Task: estimate the PBE0-D3(BJ) result for gaseous [Ga(SH)3]2.
Answer: shortest Ga-S distance, centre to ligand 2.201 angstrom, maximum centre–ligand Ga–S bond distance 2.409 angstrom, IAO partial charge of the central Ga atom 0.47 e, net Bader charge on the Ga center 1.33 e and spacing between the two central atoms 3.176 angstrom

Task: estimate the HSE06 ΔSCF on r2SCAN+rVV10 geometries result for an N atom (in C6H18N3Ti; bonded to 2 C and Ti; one of 3 alike) of the adsorbed product of the step N-H* + Ti(NMe2)4 → N-Ti(NMe2)3* + HNMe2 on (0001) surface of β-Si3N4 with NH2 and NH coverages of 6.0 and 6.0 nm⁻² (surface concentration Γ = 0.67 nm⁻²) (remark: not checked against measurements; the product may have lower forms).
Answer: N 1s CLS vs. N bonded to 2 C and Ti in gaseous tetrakis(dimethylamido)titanium(IV) -0.79 eV

Task: estimate the HSE06 on r2SCAN geometries result for SnO2 (P42/mnm) with P on 6.25% of the Sn sites (1.7×10²¹ cm⁻³) (periodic array of neutral dopants, at the undoped r2SCAN lattice, no spin-orbit coupling) (remark: this method missed its lab check).
Answer: optical effective mass along the c axis (undoped host, rigid bands, same electron concentration) 0.376 m0 and optical effective mass perpendicular to the c axis (undoped host, rigid bands, same electron concentration) 0.463 m0

Q: What does PBEsol + Boltzmann transport with a constant mean free path give for Pd5InAs in P4/mmm, #123 (r2SCAN-relaxed structure) (remark: not checked against measurements)?
A: The [ρ(B) − ρ(0)]/ρ(0) (orbital, B ⊥ J, mean of three axes, Bλ = 100 T nm) is 1.3 %, the [ρ(B) − ρ(0)]/ρ(0) (orbital, B ⊥ J, mean of three axes, Bλ = 1000 T nm) is 42 %, the longitudinal orbital magnetoresistance Δρ/ρ at Bℓ = 100 T nm, averaged over three axes is 0.28 % and the longitudinal orbital magnetoresistance Δρ/ρ at Bℓ = 1000 T nm, averaged over three axes is 10 %.

Q: What does r2SCAN+rVV10//rev-vdW-DF2 give for the reaction Rh(CO)* → Rh* + CO* on Rh(111) precovered with 9.9 AlCl per nm² (1.01 nm² cell) (remark: this method puts whole depositions too far uphill; the surface itself rearranges; the layer rearranges into a higher form than its reference, and a lower one may exist; an adsorbed state may be short-lived; the slab's lower magnetic state isn't used)?
A: The reaction energy E_rxn, non-interacting separate adsorbates is 0.24 eV.

Q: What does HSE06 hybrid DFT give for Li in an interstitial position in diamond cubic Si in Fd-3m, #227 (chemical potentials referenced to the elemental phases) (remark: a lower state may be missing; not checked against measurements)?
A: The formation energy (EF = Eg/2) is -0.01 eV, the stable charge state q at midgap EF is 1 e and the defect formation energy at the valence band maximum (q = +1) is -0.58 eV.

Q: What does harmonic transition-state theory on r2SCAN+rVV10//rev-vdW-DF2 give for loss of one F atom from adsorbed SiH3F to the surface, forming SiH3* and F*, on Si-terminated CoSi2(111) (remark: the same calculation in rev-vdW-DF2 missed its lab check on barriers)?
A: The log10 of the forward rate constant in s⁻¹ at 200 °C is 3.7, the log10 of the forward rate constant in s⁻¹ at 300 °C is 5.1, the log10 of the forward rate constant in s⁻¹ at 400 °C is 6.2, the base-10 logarithm of the per-site reverse rate constant in s⁻¹ at 300 °C and unit coverages is -1.0 and the log10 of the reactive sticking coefficient at 300 °C is -7.6.

Q: What does r2SCAN+rVV10 with PBEsol's Born charges and ε∞ give for a coherent rutile TiO2/GeO2 multilayer with periodic (100) stacking (repeated bilayer of 3 and 3 cation planes, free of stress, P2/m structure, ideal rutile basis, constant-strain monodomain values at 0 K) (remark: this method missed its lab check; undoped rutile TiO2 comes out much too soft)?
A: The out-of-plane dielectric constant between fields of ±1 MV/cm is 26.3, the ΔP⊥ at an out-of-plane field of 1 MV/cm is 2.24 μC/cm2 and the dielectric energy density under a field of 1 MV/cm applied normal to the layers is 1.12 J/cm³.

Q: What does r2SCAN meta-GGA give for slip by 1/2[110] on (001) in BAs in F-43m (between atomic planes 1.20 Å apart)?
A: The magnitude of the slip vector is 3.383 angstrom.

Task: estimate the r2SCAN-D4//ωB97X-D3(BJ) result for Cl⁻ formation from gaseous AsOCl3 by electron-induced ion-pair dissociation, leaving AsOCl2⁺ (remark: not checked against measurements).
Answer: thermochemical reaction threshold ΔE(0 K) 8.84 eV

Task: estimate the HSE06 on r2SCAN geometries result for an O atom (bonded to 1 In, 1 Ga and 2 Zn; to 1 In, 1 Ga and 1 Zn without the defect; 3.96 Å from the defect) at interstitial H (charge -1; as H on metal; nearest metals Ga at 1.6 Å, Zn at 2.1 Å, Ga at 2.6 Å, Zn at 2.7 Å and Ga at 3.1 Å) in amorphous 1:1:2 indium-gallium-zinc oxide (remark: such values missed their lab check; a learned potential made the glass; usually not the lowest form at this charge).
Answer: ¹⁷O quadrupolar coupling constant C_Q -3.15 MHz

Q: What does r2SCAN meta-GGA give for the Σ13 (320)[001] symmetric tilt grain boundary in diamond-cubic Ge (remark: not checked against measurements)?
A: The work of separation is 1.81 J/m².

Q: What does LAK give for interstitial O in a stack of monoclinic HfO2(010) between Mo(110) electrodes with 5.6 more O per nm² (in the electrode, 3.3 Å from interface 1, 9.4×10¹³ cm⁻²) (remark: one site in one model; only its sign was checked against measurements)?
A: The ΔSBH for electrons (positive = increase in effective work function) is 0.01 eV.

Task: estimate the rev-vdW-DF2 result for the reaction dmap* → CH3N(CH3)CH2C(CH3)O* + H* on Si-terminated NiSi2(111) (dmap: 1-dimethylamino-2-propoxide) (remark: the barrier may be too low, as DFT didn't follow the whole path).
Answer: length of the breaking C-H bond in the transition state 2.25 angstrom, transition-state imaginary-mode wavenumber with immobile slab atoms, sign dropped 235 cm⁻¹, transition-state net Bader charge of the adsorbate -1.23 e and ZPE(TS) − ZPE(reactant state) -0.21 eV

Q: What does LAK on r2SCAN geometries give for an O atom (bonded to 3 In at 2.03 to 2.16 Å) in amorphous In-Ga-Zn oxide (In:Ga:Zn = 10:1:1) (defect-free, quenched sample 2) (remark: such values missed their lab check; a learned potential made the glass)?
A: The ¹⁷O quadrupolar coupling constant C_Q is 4.61 MHz.

Q: What does r2SCAN+rVV10 on rev-vdW-DF2 geometries give for an ordered monolayer of the thiol C6H5F9S (R-SH → RS* + ½ H2, R = 1H,1H,2H,2H-perfluorohexyl) on adsorbate-free Ag(111) surface (molecular coverage 2.32 nm⁻², 1 per periodic cell) (remark: this kind of calculation missed its lab check; without the metal adatoms that real thiolates bind; such changes were mostly too negative)?
A: The ΔWF upon coating is 0.29 eV.

Q: What does r2SCAN+rVV10 give for GeH4 on the AlN(0001) surface with 3/4 ML NH2 and 1/4 ML NH3 on the top Al atoms (non-dissociative adsorption, θ = 1.00 nm⁻²) (remark: the slab has an unscreened polarization field)?
A: The nearest nonbonded approach of adsorbate Ge to surface N is 3.39 angstrom and the largest adsorption-induced change in Ge-H bond length is 0.006 angstrom.

Q: What does r2SCAN meta-GGA give for an O atom (bonded to 3 Ga at 1.84 to 1.87 Å) in Ga2O3 (amorphous) (undefected host, quenched structure no. 3) (remark: such values missed their lab check; a learned potential made the glass)?
A: The ¹⁷O quadrupolar coupling constant C_Q is 5.80 MHz and the asymmetry parameter of the nuclear quadrupole interaction is 0.32.

Q: What does r2SCAN meta-GGA give for Al on La's site paired with one La vacancy in Al2La in Fd-3m (remark: not checked against measurements)?
A: The migration activation volume is 3.5 Å^3, the attempt frequency from Vineyard theory is 7.7 THz and the modulus of the transition state's imaginary vibrational frequency is 1.9 THz.

Q: What does DD-r2SCAN give for a Si interstitial in 4H-SiC in P63mc, #186 (ground-state structure at each charge state q) (remark: not checked against measurements)?
A: The lowest of the three principal elastic dipole components, charge -2, Fermi level pinned to the VBM (positive = lattice dilation) is 17.5 eV, the middle of the three eigenvalues of the elastic dipole P, charge state q = -2, Fermi level pinned at the VBM, P > 0 for expansion is 28.6 eV and the largest principal value of the elastic dipole tensor in charge state -2 with the Fermi level at the VBM (positive for lattice expansion) is 47.7 eV.

Task: estimate the harmonic transition-state theory on rev-vdW-DF2 result for splitting of cyclo[CH(SiI)CHCHCHCH]* into cyclopentadienyl* and SiI* on C54-type TiSi2(111) with Si termination (remark: this method missed its lab check on barriers).
Answer: log10 of the forward rate constant in s⁻¹ at 200 °C 5.7, log10 of the forward rate constant in s⁻¹ at 300 °C 7.0 and log10 of the forward rate constant in s⁻¹ at 400 °C 7.8

Q: What does scalar-relativistic ωB97M-V give for an isolated pair of neutral Ir atoms (lowest electronic state found, relative to the separate atoms) (remark: not checked against measurements)?
A: The E_int at R = 1 Å is 308.0 eV.

Q: What does optB88-vdW//rev-vdW-DF2 give for CH2C(O)O* + O* → CHC(O)O* + OH* on Ir(211) (remark: not checked against measurements)?
A: The reaction energy E_rxn, non-interacting separate adsorbates is 0.25 eV.

Task: estimate the r2SCAN meta-GGA result for F trapped at a vacancy of Co in CoAl in Pm-3m (F next to 1 Co and 4 Al) (remark: run without spin, though r2SCAN would give the crystal moments).
Answer: shortest F-Co interatomic distance 2.03 angstrom, shortest F-Al interatomic distance 2.09 angstrom and F offset from the closest perfect-lattice Co position (a vacancy) 0.95 angstrom

Q: What does ωB97M-V/SMD//B3LYP-D4 with no outer waters give for the aqueous conversion of [Hf(C2H4NO2)(OH)3(H2O)2] (distorted pentagonal bipyramidal, singlet, ligand bound by 1 O on N and 1 carbonyl O, protonated at amide N) to [Hf(C2H4NO2)(OH)3] (trigonal bipyramidal, singlet, ligand bound by 1 O on N and 1 carbonyl O, protonated at amide N) (balanced by liquid water; ligand, in any protonation state: acetohydroxamate) (remark: not checked against measurements)?
A: The standard Gibbs free energy change at 25 °C is -1.0 kJ/mol.

Task: estimate the r2SCAN-D4//ωB97X-D3(BJ) result for the gas-phase dissociative ionization e⁻ + CuCp(PH3) → Cu(PH3) + Cp⁺ + 2 e⁻ (remark: not checked against measurements).
Answer: thermochemical reaction threshold ΔE(0 K) 11.83 eV

Task: estimate the PBEsol ΔSCF on r2SCAN+rVV10 geometries result for a surface Ru atom (bonded to 6 Al and 4 Ru, and to N and Si of the adsorbate; 0.2 Å above the adsorbate-free surface's top heavy atom; one of 2 alike) beside intact adsorbed SiH2(NMe2)2 on bare RuAl(110) (coverage 1.00 per nm²) (remark: its lab check passed, but had no case like this; its calibration, in a metal, may not carry over; at best metastable, as a reacted form is lower).
Answer: Fermi-referenced Ru 3d5/2 XPS binding energy calibrated to a single measured peak 279.01 eV

Task: estimate the PBEsol + Boltzmann transport with a constant mean free path result for Ru2NbAl in Fm-3m, #225 (r2SCAN-relaxed structure) (remark: the same calculation in r2SCAN missed its lab check; it has a gap, or nearly one, in some functional, so may be no metal).
Answer: low-field ordinary Hall constant at 295 K (positive if hole-like) -15.9 ×10⁻¹⁰ m³/C

Q: What does rev-vdW-DF2 give for CH3CH* → CH3C* + H* on Al/Ir-terminated IrAl(110) (remark: this method missed its lab check)?
A: The energy barrier for the surface reaction from the adsorbed initial state is 0.56 eV.

Task: estimate the PBEsol + Boltzmann transport with a constant mean free path result for SrAu2In2 in Pnma, #62 (DFT-r2SCAN optimised structure, b0 < a0 < c0) (remark: the same calculation in r2SCAN missed its lab check).
Answer: apparent charge-carrier density from the modulus of the mean Hall constant at 295 K 4.28 ×10²² cm⁻³ and Hall mobility at 295 K normalized to a 1 nm mean free path 0.729 cm² V⁻¹ s⁻¹

Task: estimate the r2SCAN meta-GGA result for a Zn atom (bonded to 4 O; to 5 O without the defect; 2.62 Å from the defect) at an O vacancy (charge +2; the missing O was bonded to 1 In and 2 Ga; nearest metals Ga at 2.0 Å, In at 2.4 Å, Ga at 2.6 Å, Zn at 2.6 Å and In at 3.2 Å) in amorphous 1:2:1 indium-gallium-zinc oxide (remark: not checked against measurements; a learned potential made the glass; includes a lasting rearrangement of the glass; without the cell's charged background, about 0.2 eV higher per unit of positive charge; with the core hole its sign may differ).
Answer: Zn 1s XPS binding energy shift (initial-state approximation) referenced to the mean of all Zn sites in the defect-free film 0.00 eV and ΔEB(Zn 1s, initial state) with respect to the same site in the defect-free cell -0.02 eV

Q: What does PBE0-D3(BJ)//ωB97X-D3(BJ) give for the gas-phase dissociative ionization e⁻ + MgCl(OiPr) → MgCl + OiPr⁺ (rearranged) + 2 e⁻ (remark: not checked against measurements)?
A: The thermochemical reaction threshold ΔE(0 K) is 9.47 eV.